First-principles data

HSE06 on a learned potential's paths predicts that O migration by the vacancy mechanism in Y4Zr3O12 (space group P-1) (charge: -2, path: the easiest) has a barrier height for migration of 0.79 eV.
RPA+ on HSE06's orbitals gives Li migration by the interstitial mechanism in Ge (diamond-cubic, charge +1) an Em (3D) of 0.47 eV.